DFT results

When PbTaS$_2$ [Cmcm, no. 63] is calculated with r²SCAN, the a is 3.365 Å, the length of lattice vector b is 5.816 Å, the c is 17.91 Å, the density ρ is 8.572 g/cm³, the average nearest-neighbor distance ⟨d$_{NN}$⟩ is 2.590 Å and the average distance from S to its 3 nearest neighbors is 2.476 Å.
We ran r²SCAN on W substituting for Ta in Zr3TaSi2 [Fmm2] (1 in 6) and found that its a is 5.241 Å, its length of lattice vector b is 9.020 Å, its c is 9.270 Å, its average bond length at the dopant site (15 nearest neighbors) is 3.134 Å and its relative variation of the volume per atom is -0.564 %.
When In$_4$P$_3$Sb [P1, no. 1] is calculated with r²SCAN, the a is 4.286 Å, the length of lattice vector b is 7.429 Å and the c is 7.433 Å.
When an As-for-Sb substitution (site 3 of 5) in Al$_3$GaInSb$_5$ [R3m, no. 160] (1 in 20) is calculated with r²SCAN, the a is 4.398 Å, the c is 53.87 Å, the average bond length at the dopant site (4 nearest neighbors) is 2.545 Å and the relative variation of the volume per atom is -1.202 %.
When a Pb-for-Al substitution in AlCuNiZr [F-43m, no. 216] (1 in 8) is calculated with r²SCAN, the a is 6.175 Å, the average bond length at the dopant site (8 nearest neighbors) is 2.790 Å and the relative variation of the volume per atom is 1.776 %.
When a S-for-N substitution (next to 1 B) in Ni$_2$YLa$_2$B$_2$N$_3$ [I4/mmm, no. 139] (1 in 15) is calculated with r²SCAN, the a is 3.712 Å, the c is 19.77 Å, the average distance from the dopant atom to the nearest neighboring atom is 1.926 Å and the relative variation of the volume per atom is 1.960 %.
When AsP$_3$ [Pm, no. 6] is calculated with r2SCAN+D3(BJ), the a is 4.418 Å, the length of lattice vector b is 3.428 Å, the c is 5.584 Å, the density ρ is 3.473 g/cm³, the average nearest-neighbor distance ⟨d$_{NN}$⟩ is 2.281 Å and the conventional unit cell angle β is 108.4 degrees.
We ran r²SCAN on an In-for-Zn substitution (site 4 of 4) in Zn$_4$Hg$_2$STe$_5$ [P1, no. 1] (1 in 12) and found that its a is 4.389 Å, its length of lattice vector b is 8.745 Å, its c is 9.823 Å, its average distance from the dopant atom to the nearest neighboring atom is 2.515 Å and its relative variation of the volume per atom is 2.321 %.
We ran r²SCAN on HgAg$_2$GeSeTe$_3$ [Cm, no. 8] and found that its a is 8.872 Å, its length of lattice vector b is 8.896 Å, its c is 7.595 Å, its density ρ is 6.431 g/cm³, its average nearest-neighbor distance ⟨d$_{NN}$⟩ is 2.589 Å and its conventional unit cell angle β is 125.0 degrees.
We ran r2SCAN+D3(BJ) on a S-for-Se substitution (3-fold site) in Sb$_2$SeTe$_2$ [P-1, no. 2] (1 in 6) and found that its a is 4.191 Å, its length of lattice vector b is 11.07 Å, its c is 11.32 Å, its average bond length at the dopant site (3 nearest neighbors) is 2.681 Å and its relative variation of the volume per atom is -0.337 %.
When a Pd-for-Ge substitution in chalcopyrite MgGeAs$_2$ (1 in 8) is calculated with r²SCAN, the a is 5.984 Å, the c is 11.00 Å, the average bond length at the dopant site (4 nearest neighbors) is 2.424 Å and the relative variation of the volume per atom is -0.215 %.
When a Cd-for-Sb substitution (site 4 of 6) in InBiSb$_6$Te$_{12}$ [P1, no. 1] (1 in 12) is calculated with r2SCAN+D3(BJ), the a is 4.282 Å, the length of lattice vector b is 7.414 Å, the c is 20.52 Å, the average bond length at the dopant site (6 nearest neighbors) is 3.037 Å and the relative variation of the volume per atom is -1.150 %.
When SnZn$_4$La$_2$Ge$_3$ [P-4m2, no. 115] is calculated with r²SCAN, the a is 4.529 Å and the c is 10.13 Å.
We ran r²SCAN on a Hg-for-In substitution in In$_2$AuNi$_2$ [P4/mbm, no. 127] (1 in 12) and found that its a is 6.875 Å, its c is 3.394 Å, its average bond length at the dopant site (6 nearest neighbors) is 2.656 Å and its relative variation of the volume per atom is 0.189 %.
When Na$_2$CsP [Pmmn, no. 59] is calculated with r²SCAN, the a is 4.972 Å, the length of lattice vector b is 6.980 Å and the c is 7.368 Å.
We ran r2SCAN+D3(BJ) on SnHfS$_2$Te$_2$ [P2/m, no. 10] and found that its a is 6.576 Å, its length of lattice vector b is 3.771 Å, its c is 6.690 Å, its density ρ is 6.208 g/cm³, its average nearest-neighbor distance ⟨d$_{NN}$⟩ is 2.660 Å and its conventional unit cell angle β is 96.30 degrees.
When a Cd-for-Mg substitution (next to 7 Ag, 4 Mg and 3 Pd) in Ag$_3$Pd$_2$Mg$_4$ [P-3m1, no. 164] (1 in 16) is calculated with r²SCAN, the a is 4.548 Å, the c is 8.530 Å, the average bond length at the dopant site (14 nearest neighbors) is 3.017 Å and the relative variation of the volume per atom is 0.298 %.
When a Zn-for-Al substitution in AlNi [I4$_1$/amd, no. 141] (1 in 18) is calculated with r²SCAN, the a is 3.463 Å, the c is 7.912 Å, the average bond length at the dopant site (12 nearest neighbors) is 2.573 Å and the relative variation of the volume per atom is -0.110 %.
When a Mn-for-Sc substitution (next to 4 Ni, 1 Pd and 3 Zn) in ZnNi$_2$PdSc$_4$ [R-3m, no. 166] (1 in 16) is calculated with r²SCAN, the a is 4.544 Å, the c is 22.39 Å, the average bond length at the dopant site (8 nearest neighbors) is 2.729 Å and the relative variation of the volume per atom is -1.229 %.
We ran HSE06 on AuRbI$_4$O$_{12}$ [P1, no. 1] and found that its a is 5.774 Å, its length of lattice vector b is 7.468 Å and its c is 8.393 Å.
We ran PBEsol on an Al-for-Sn substitution in SnBaO$_3$ [Imma, no. 74] (1 in 6) and found that its a is 5.778 Å, its length of lattice vector b is 8.194 Å, its c is 5.773 Å, its average bond length at the dopant site (6 nearest neighbors) is 1.967 Å and its relative variation of the volume per atom is -2.453 %.
We ran r²SCAN on a Rh-for-Co substitution in CoFeSi [P-62m, no. 189] (1 in 9) and found that its a is 5.969 Å, its c is 3.387 Å, its average bond length at the dopant site (4 nearest neighbors) is 2.325 Å and its relative variation of the volume per atom is 1.834 %.
We ran r²SCAN on a Nb-for-vanadium substitution (10-fold site) in NiV [Pnma, no. 62] (1 in 16) and found that its a is 9.596 Å, its length of lattice vector b is 3.962 Å, its c is 5.014 Å, its average bond length at the dopant site (10 nearest neighbors) is 2.566 Å and its relative variation of the volume per atom is 1.366 %.
We ran r²SCAN on an In-for-Pb substitution in pyrite-type PbO$_2$ [Pa-3, no. 205] (1 in 8) and found that its a is 5.356 Å, its average bond length at the dopant site (6 nearest neighbors) is 2.189 Å and its relative variation of the volume per atom is -0.583 %.
As measured, Y5Ge3 (P63/mcm) has a = 8.49, c = 6.36 Å (D8_8). When Y5Ge3 [P63/mcm] is calculated with r²SCAN, the a is 8.495 Å and the c is 6.439 Å.
When Zn substituting for In (site 2 of 5) in In5Al2P7 [P1] (1 in 10) is calculated with r²SCAN, the a is 4.028 Å, the length of lattice vector b is 7.036 Å, the c is 12.27 Å, the average bond length at the dopant site (4 nearest neighbors) is 2.383 Å and the relative variation of the volume per atom is -1.832 %.
We ran PBEsol on AgBS2 [P21] and found that its a is 4.361 Å, its length of lattice vector b is 4.598 Å, its c is 7.133 Å, its density ρ is 4.260 g/cm³, its average nearest-neighbor distance ⟨d$_{NN}$⟩ is 1.973 Å and its conventional unit cell angle β is 94.67 degrees.
We ran PBEsol on Zr$_3$HfSb$_2$P$_2$ [P3m1, no. 156] and found that its a is 3.784 Å, its c is 13.20 Å, its density ρ is 7.687 g/cm³, its average nearest-neighbor distance ⟨d$_{NN}$⟩ is 2.656 Å and its minimum distance between any two atoms is 2.554 Å.
We ran r²SCAN on a Ba-for-Cs substitution in PbCsAs [Cm, no. 8] (1 in 12) and found that its a is 7.591 Å, its length of lattice vector b is 4.455 Å, its c is 7.227 Å, its average bond length at the dopant site (3 nearest neighbors) is 3.175 Å and its relative variation of the volume per atom is 0.053 %.
We ran r²SCAN on an Au-for-Pt substitution (next to 8 Ni and 4 Pt) in Ni$_5$Pt$_3$ [Cmmm, no. 65] (1 in 12) and found that its a is 7.227 Å, its length of lattice vector b is 7.481 Å, its c is 3.733 Å, its average bond length at the dopant site (12 nearest neighbors) is 2.665 Å and its relative variation of the volume per atom is 0.527 %.
We ran PBEsol on Fe$_2$MnScC [P4/mmm, no. 123] and found that its a is 3.806 Å and its c is 3.795 Å.
When SnAg$_3$Y$_3$Se$_8$ [R-3m, no. 166] is calculated with r²SCAN, the a is 8.192 Å and the c is 19.70 Å.